niccolite (NiAs) (+1.5% uniaxial strain along [11-20]) was studied in DFT (LDA) (remark: doubtful), where its average Fermi velocity equals 5.305 10⁵ m/s. Within DFT (LDA), ordered Li3OCl0.5Br0.5 [#123] (+3.6% uniaxial strain along [001], other dimensions held) is found to have a total energy per atom referenced to zero strain of 4.399 meV atom⁻¹ and a σ (uniaxial, tension positive) of 3.328 GPa. ordered In0.25Ga0.375Al0.375N [#6] (+0.5% biaxial strain in the (100) plane) was studied in DFT-PBEsol, where its m_h* (harmonic average over directions) equals 0.530 m0, its total energy per atom referenced to zero strain equals 0.510 meV atom⁻¹ and its average in-plane normal stress (+ tensile, − compressive) equals 1.490 GPa. Sr2NiCoO6 [P4/mmm] (-3.6% biaxial strain in the (100) plane) was studied in DFT-PBE, where its magnetic moment per atom equals 0.38 μB per atom. Within DFT-PBE, RhCo [#166] (+2% uniaxial strain along [11-20]) is found to have a unit cell dimension c of 12.70 angstrom, a density ρ of 10.33 g/cm³, an average nearest-neighbor distance ⟨d_NN⟩ of 2.616 angstrom, a smallest first-neighbour distance of rhodium of 2.616 angstrom, a longest center-to-vertex distance in the Rh coordination polyhedron of 2.701 angstrom and a strain averaged over the two transverse directions of -0.525 %. CaSnZr2O6 [Pmm2] was studied in WC (remark: doubtful: it relaxed to a cell whose proportions differ from the given one's by over 8%), where its m_h* (harmonic average over directions) equals 1.866 m0. Within DFT-PBEsol, a 2D sheet of GeSb2Te4 is found to have an average in-plane Young's modulus of the sheet of 87.90 N/m. CuGaI4 [P2/m] was studied in MACE-MPA-0+D3(BJ) (machine-learned potential), where its min. optical phonon freq. at Γ (imag. as negative) equals 21.35 1/cm.